DFT results

krypton (Im-3m, #229) was studied in LDA, where its energy relative to the face-centred cubic (fcc) structure equals 8.97 meV/atom. Xe (P63/mmc) was studied in LDA, where its energy relative to the face-centred cubic (fcc) structure equals -0.05 meV/atom.